First-principles data

Formula, System, Functional, Remark, Result
a-SiO2 slab with 4.1 surface OH per nm², "reaction C2H5O* + H2O → EtOH + OH* at a full inhibitor layer of ethanol (bound by EtOH + OH* → C2H5O* + H2O; 3.4 per nm²), 1.45 nm² supercell, gas pressure 10 Pa", transition-state theory on r2SCAN+rVV10, this method missed its lab check on layers' densities and losses; a lower path may exist; one patch of a glass that a learned potential made; the slab has a lower form, "base-10 logarithm of the per-site net rate in s⁻¹ at 150 °C, assuming no competing reactions -10.5; base-10 logarithm of the per-site net rate in s⁻¹ at 250 °C, assuming no competing reactions -8.3; base-10 logarithm of the per-site net rate in s⁻¹ at 350 °C, assuming no competing reactions -6.9; base-10 logarithm of the per-site net rate in s⁻¹ at 450 °C, assuming no competing reactions -5.8"
β-Si3N4(0001) with 6.0 OH and 6.0 NH per nm², "reaction Ru(acac)2(CO)2 → Ru(acac)2(CO)* + CO (Ru(acac)2(CO)2 = bis(acetylacetonato)dicarbonylruthenium), 1.50 nm² cell, gas at 10 Pa", transition-state theory on rev-vdW-DF2//r2SCAN+rVV10, this method missed its lab check on sticking probabilities; a lower path may exist; the saddle may be that of another motion; the slab has a lower form; with estimated vibrations, "base-10 logarithm of the per-site net rate in s⁻¹ at 150 °C, assuming no competing reactions -19.1; base-10 logarithm of the per-site net rate in s⁻¹ at 250 °C, assuming no competing reactions -16.0; base-10 logarithm of the per-site net rate in s⁻¹ at 350 °C, assuming no competing reactions -13.8; base-10 logarithm of the per-site net rate in s⁻¹ at 450 °C, assuming no competing reactions -12.2"
a-HfO2 slab with 6.7 surface OH per nm², "reaction O-H* + HfCl4 → O-HfCl3* + HCl at a full inhibitor layer of aniline (bound by aniline + OH* → C6H6N* + H2O; 4.2 per nm²), less one molecule per cell,, 1.19 nm² supercell, gas pressure 10 Pa", transition-state theory on ωB97M-V//r2SCAN+rVV10, "not checked against measurements; from a constrained structure, not a true saddle; one patch of a glass that a learned potential made; the top may be a constrained point on the way into the layer; with estimated vibrations", "base-10 logarithm of the per-site net rate in s⁻¹ at 150 °C, assuming no competing reactions 4.1; base-10 logarithm of the per-site net rate in s⁻¹ at 250 °C, assuming no competing reactions 3.5; base-10 logarithm of the per-site net rate in s⁻¹ at 350 °C, assuming no competing reactions 2.8"
clean (0001) surface of ruthenium, "reaction Ru(chd)(CO)3 → C9H7O3Ru* + H* (by C-H scission; Ru(chd)(CO)3 = tricarbonyl(1,3-cyclohexadiene)ruthenium) at a full inhibitor layer of acetylacetone (enol) (bound by Hacac → C5H7O2* + ½ H2; 2.5 per nm²), less one molecule per cell,, 1.57 nm² supercell, gas pressure 10 Pa", transition-state theory on rev-vdW-DF2//r2SCAN+rVV10, not checked against measurements; assumes that the H is carried off; with estimated vibrations, "base-10 logarithm of the per-site net rate in s⁻¹ at 150 °C, assuming no competing reactions -1.0; base-10 logarithm of the per-site net rate in s⁻¹ at 250 °C, assuming no competing reactions 1.7; base-10 logarithm of the per-site net rate in s⁻¹ at 350 °C, assuming no competing reactions 3.4"
clean (110) surface of molybdenum, "reaction [C6H17N2Si]* + Hf(NMe2)4 → NMe2* + [C6H17N2Si]Hf(NMe2)3* (Hf(NMe2)4 = tetrakis(dimethylamido)hafnium) at a full inhibitor layer of bis(dimethylamino)dimethylsilane (bound by SiMe2(NMe2)2 → SiC6H17N2* + ½ H2; 2.0 per nm²), 1.54 nm² supercell, gas pressure 10 Pa", transition-state theory on r2SCAN+rVV10, "not checked against measurements; from a constrained structure, not a true saddle; the final products' energy is unknown; with estimated vibrations", "base-10 logarithm of the per-site net rate in s⁻¹ at 150 °C, assuming no competing reactions -35.0; base-10 logarithm of the per-site net rate in s⁻¹ at 250 °C, assuming no competing reactions -29.5; base-10 logarithm of the per-site net rate in s⁻¹ at 350 °C, assuming no competing reactions -25.7"
a-Al2O3 slab with 7.2 surface OH per nm², "reaction O-H* + AlMe2(OiPr) → O-AlMe(OiPr)* + CH4 (AlMe2(OiPr) = isopropoxodimethylaluminium) at a full inhibitor layer of aniline (bound by aniline + OH* → C6H6N* + H2O; 4.5 per nm²), less one molecule per cell,, 1.11 nm² supercell, gas pressure 10 Pa", transition-state theory on ωB97M-V//r2SCAN+rVV10, not checked against measurements; an unconfirmed saddle; one patch of a glass that a learned potential made; other bonds change too; the slab has a lower form; with estimated vibrations, "base-10 logarithm of the per-site net rate in s⁻¹ at 150 °C, assuming no competing reactions 0.2; base-10 logarithm of the per-site net rate in s⁻¹ at 250 °C, assuming no competing reactions -1.1; base-10 logarithm of the per-site net rate in s⁻¹ at 350 °C, assuming no competing reactions -2.0"
clean (110) surface of tungsten, "reaction [C2H5O]* + Mo(NtBu)2(NMe2)2 → NMe2* + [C2H5O]Mo(NtBu)2(NMe2) (Mo(NtBu)2(NMe2)2 = bis(tert-butylimido)bis(dimethylamido)molybdenum) at a full inhibitor layer of ethanol (bound by EtOH → C2H5O* + ½ H2; 6.7 per nm²), less one molecule per cell,, 1.48 nm² supercell, gas pressure 10 Pa", transition-state theory on optB88-vdW//r2SCAN+rVV10, "not checked against measurements; a higher saddle may lie on the way; an inhibitor lifts off the surface, over an unknown barrier; an unconfirmed saddle; the reference layer relaxed to a lower form; the separated products may be too high; with estimated vibrations", "base-10 logarithm of the per-site net rate in s⁻¹ at 150 °C, assuming no competing reactions -33.1; base-10 logarithm of the per-site net rate in s⁻¹ at 250 °C, assuming no competing reactions -28.0; base-10 logarithm of the per-site net rate in s⁻¹ at 350 °C, assuming no competing reactions -24.6"
bare Cu(111), "reaction Mo(MeCp)(CO)2(NO) → Mo(MeCp)(CO)(NO)* + CO* (Mo(MeCp)(CO)2(NO) = dicarbonyl(methylcyclopentadienyl)(nitrosyl)molybdenum), 0.88 nm² cell, gas at 10 Pa", transition-state theory on r2SCAN+rVV10, "this method missed its lab check on sticking probabilities; a lower path may exist; the product can fall back, so it assumes a further step that takes 1 s; the saddle may be that of another motion; with estimated vibrations", "base-10 logarithm of the per-site net rate in s⁻¹ at 150 °C, assuming no competing reactions 4.0; base-10 logarithm of the per-site net rate in s⁻¹ at 250 °C, assuming no competing reactions 2.9; base-10 logarithm of the per-site net rate in s⁻¹ at 350 °C, assuming no competing reactions 0.1; base-10 logarithm of the per-site net rate in s⁻¹ at 450 °C, assuming no competing reactions -1.9"
"bare Pnma-NiSi(010) (b < a, c)", "reaction BuSH → C4H9S* + H* (by C-H scission; BuSH = butanethiol), 1.13 nm² supercell, gas pressure 10 Pa", transition-state theory on r2SCAN+rVV10, this method missed its lab check on sticking probabilities; assumes that the H is carried off; the slab has a lower form; with estimated vibrations, "base-10 logarithm of the per-site net rate in s⁻¹ at 150 °C, assuming no competing reactions 0.7; base-10 logarithm of the per-site net rate in s⁻¹ at 250 °C, assuming no competing reactions 2.0; base-10 logarithm of the per-site net rate in s⁻¹ at 350 °C, assuming no competing reactions 1.6; base-10 logarithm of the per-site net rate in s⁻¹ at 450 °C, assuming no competing reactions 1.3"
hydroxylated monoclinic ZrO2 (-111) surface with a bridging OH density of 4.5 nm⁻², "reaction O-H* + Hf(NMe2)4 → O-Hf(NMe2)3* + HNMe2 (Hf(NMe2)4 = tetrakis(dimethylamido)hafnium) at a full inhibitor layer of butanal (bound by butanal + H* → C4H9O*; 3.0 per nm²), less one molecule per cell,, 1.33 nm² supercell, gas pressure 10 Pa", transition-state theory on rev-vdW-DF2//r2SCAN+rVV10, not checked against measurements; an unconfirmed saddle; the separated products may be too high; with estimated vibrations, "base-10 logarithm of the per-site net rate in s⁻¹ at 150 °C, assuming no competing reactions 3.3; base-10 logarithm of the per-site net rate in s⁻¹ at 250 °C, assuming no competing reactions 1.1; base-10 logarithm of the per-site net rate in s⁻¹ at 350 °C, assuming no competing reactions -0.3"
pristine (100) surface of TiN, "reaction Ru(PhEt)(Et-chd) → Ru(PhEt)* + Et-chd* (Ru(PhEt)(Et-chd) = (1-ethyl-1,4-cyclohexadiene)(ethylbenzene)ruthenium) at a full inhibitor layer of pyridine (bound by pyridine → C5H4N* + ½ H2; 4.5 per nm²), less one molecule per cell,, 1.78 nm² supercell, gas pressure 10 Pa", transition-state theory on optB88-vdW//r2SCAN+rVV10, "not checked against measurements; from a constrained structure, not a true saddle; its electronic state is in doubt; the final products' energy is unknown; with estimated vibrations", "base-10 logarithm of the per-site net rate in s⁻¹ at 150 °C, assuming no competing reactions -44.1; base-10 logarithm of the per-site net rate in s⁻¹ at 250 °C, assuming no competing reactions -36.0; base-10 logarithm of the per-site net rate in s⁻¹ at 350 °C, assuming no competing reactions -30.4"
a-Ta2O5 slab with 4.7 surface OH per nm², "reaction [C6H5N]H* + Hf(NMe2)4 → [C6H5N]Hf(NMe2)3* + HNMe2 (Hf(NMe2)4 = tetrakis(dimethylamido)hafnium) at a full inhibitor layer of aniline (bound by aniline + OH* → C6H6N* + H2O; 3.9 per nm²), less one molecule per cell,, 1.27 nm² supercell, gas pressure 10 Pa", transition-state theory on ωB97M-V//r2SCAN+rVV10, "not checked against measurements; from a constrained structure, not a true saddle; one patch of a glass that a learned potential made; the slab has a lower form; the true top may be higher; with estimated vibrations", "base-10 logarithm of the per-site net rate in s⁻¹ at 150 °C, assuming no competing reactions -5.7; base-10 logarithm of the per-site net rate in s⁻¹ at 250 °C, assuming no competing reactions -5.9; base-10 logarithm of the per-site net rate in s⁻¹ at 350 °C, assuming no competing reactions -6.1"